the reactant complex of the gas-phase protolysis BBr3 + CH3SH → BBr2SCH3 + HBr, singlet by ωB97X-D3(BJ) → entropy difference ΔS vs. free reactants (298 K, 1 bar) -157.4 J/(mol K), net Hirshfeld charge on the first reactant moiety -0.41 e